Computed values

## (101̄0) InCuLa surface (space group P6̄2m), 6.4 Å film
PBEsol results
surface energy σ: 1.2 J/m^2

## (100) ordered Mg₀.₄Cd₀.₂Zn₀.₄Se surface (space group Imm2), 8.2 Å film
PBEsol results
surface energy σ: 0.4 J/m^2

## (112̄0) Ni₂TiLaGe₂ surface (space group P3̄m1), 8.2 Å film
r2SCAN+rVV10 results
remark: doubtful: it includes the strain energy of another functional's geometry
surface energy σ: 1.9 J/m^2

## LaPtAl (space group Pnma), (001) surface, 7.8 Å film
HSE06 results
remark: doubtful: it includes the strain energy of another functional's geometry
surface energy σ: 1.3 J/m^2

## (110) half-Heusler SnPtSc surface, 4.5 Å film
PET-OMat-S (machine-learned potential) results
surface energy σ: 1.1 J/m^2

## Rh5Ni4 (space group I4/mmm), (001) surface, 5.5 Å film
r²SCAN results
remark: doubtful
surface energy σ: 2.5 J/m^2

## LaAgSb2 (space group P4/nmm), (100) surface, 8.8 Å film
r2SCAN+D3(BJ) results
remark: doubtful: it includes the strain energy of another functional's geometry
surface energy σ: 1.1 J/m^2

## Zr2CoNi (space group P21/m), (010) surface, 8.0 Å film
HSE06 results
remark: doubtful: it includes the strain energy of another functional's geometry
surface energy σ: 2.0 J/m^2

## (100) ordered Ga₀.₂Al₀.₈N surface (space group I4̄), 7.0 Å film
r²SCAN results
surface energy σ: 4.4 J/m^2

## (101̄0) Ni₂CoMo₂Si₄ surface (space group P3̄m1), 6.5 Å film
HSEsol results
remark: doubtful: it includes the strain energy of another functional's geometry
surface energy σ: 2.1 J/m^2

## (110) PdPt₂ surface (space group I4/mmm), 9.8 Å film
MS-B86bl results
remark: doubtful: it includes the strain energy of another functional's geometry
surface energy σ: 2.0 J/m^2

## SnZrBr6 (space group R-3), (11-20) surface, 17.1 Å film
HSE06 results
surface energy σ: 0.1 J/m^2